Formula, Symmetry, Method, Remark, Result
MnTe, Cmc21, PET-OMat-S (machine-learned potential), doubtful, largest normal-mode wavenumber at the simulation cell's Brillouin-zone center 183.1 cm⁻¹
orthorhombic AgInTeSe, I2_12_12_1, WC, -, largest normal-mode wavenumber at the simulation cell's Brillouin-zone center 195.4 cm⁻¹; alloy formation enthalpy from the I-42d parent compounds AgInTe2 and AgInSe2 9.586 meV per atom
Ga3PSb2, I-4m2, DFT (r2SCAN), -, largest normal-mode wavenumber at the simulation cell's Brillouin-zone center 323.1 cm⁻¹
rhombohedral BaSr2In3Sn3H3, R3, hybrid DFT (HSE06), -, largest normal-mode wavenumber at the simulation cell's Brillouin-zone center 1121 cm⁻¹; alloy formation enthalpy from the P3m1 parent compounds BaInSnH and SrInSnH 0.203 meV per atom